DFT results

Mo native oxide, modeled as a-MoO3 with 4.1 OH/nm², reaction Ru(tmm)(CO)3 → Ru(tmm)(CO)2* + CO (Ru(tmm)(CO)3 = tricarbonyl(trimethylenemethane)ruthenium) at a full inhibitor layer of butylphosphonic acid (bound by BuPO3H2 + OH* → PC4H10O3* + H2O; 3.4 per nm²), less one molecule per cell,, 1.46 nm² supercell / rev-vdW-DF2//r2SCAN+rVV10 (remark: not checked against measurements; a structure isn't fully relaxed; one patch of a glass that a learned potential made; the reference layer relaxed to a lower form) / reaction energy (from the separated reactants to the separated products) 1.70 eV